Fe₂Co₅AlB₂ (P4/mbm) | HSE06 | calculated band gap 0.00 eV
SrZnV(PO₄)₂ (P1̄) | HSE06 | calculated band gap 3.31 eV
Li₄InBr₅ (P3m1) | HSE06 | calculated band gap 2.15 eV
Ca3Cu2Ni(PO4)4 (P21) | HSE06 | calculated band gap 3.78 eV
BaAg2IrF8 (P2/m) | HSE06 | calculated band gap 1.66 eV
Cs₃NaMo₂O₈ (P3̄m1) | HSE06 | calculated band gap 6.08 eV
Cs₃Pm₂BiSe₆ (C2/m) | HSE06 (remark: 4f levels left out) | calculated band gap 2.94 eV
BaAuZn₂Sn (I4mm) | r²SCAN | calculated band gap 0.00 eV
Mg₃Ag₂Ga₂ (Immm) | r²SCAN | calculated band gap 0.00 eV
Cd4TeSe2S (I-42m) | HSE06 | calculated band gap 1.56 eV
CsAlMo₂O₈ (P3̄m1) | HSE06 | calculated band gap 5.42 eV
Na₃Pb₂NpS₆ (C2/m) | HSE06 | calculated band gap 1.31 eV